Calculated properties

N at the Σ17 (410)[001] symmetric tilt CSL boundary in fcc Cu, interstitially segregated, 1.26 solute atoms per square nanometre | DFT (r2SCAN) | nearest-neighbor N-Cu distance (shortest) 1.92 Å | Bader charge of the N solute -1.25 e | Δδ$_n$ (normal expansion, relative to clean GB) 0.07 Å